Simulation summary

Compound & Space group & Method & Polycrystalline longitudinal sound velocity [km s⁻¹] & Transverse wave speed c$_T$ in a polycrystalline solid [km s⁻¹] & Debye temperature derived from elastic moduli [K] \\
\hline
AgCu$_2$Pd$_3$ & No. 164 & HSE06 & 4.253 & 1.939 & 266.6 \\
Ga$_2$Ru$_4$Sc$_3$Hf$_3$ & No. 139 & HSE06 & 5.305 & 3.085 & 394.8 \\
Ru$_2$NbTi & No. 225 & PET-OMAD-S (machine-learned potential) & 5.773 & 2.726 & 371.6 \\
Ga$_2$Ti$_6$BC & No. 12 & HSE06 & 7.635 & 4.676 & 633.3 \\